First-principles data

| Formula | Space group | Case | Functional | Result |
|---|---|---|---|---|
| Zr5S4 | I4/m | - | GFN1-xTB (tight binding) | density of states N(E) averaged over approximately EF ± 0.2 eV 2.273 states/eV per atom |
| MnNiGe | P63/mmc | spins up-down-up-down | LDA (VWN) | computed band gap 0.00 eV |